Simulation summary

| compound | case | method | remark | tensile (+) or compressive (−) surface stress along the cell's 6.73 Å axis [N/m] | tension-positive surface stress at right angles to the cell's 6.73 Å side [N/m] | magnitude of the shear component of the surface stress along the 6.73 Å axis [N/m] |
|---|---|---|---|---|---|---|
| m-Hf₀.₅Zr₀.₅O₂ (-111) slab in vacuum (P21/c, 6 cation layers) | Hf/Zr/Hf/Zr plane sequence, bare faces | r2SCAN+rVV10 | not checked against measurements | 3.75 | 2.24 | 0.12 |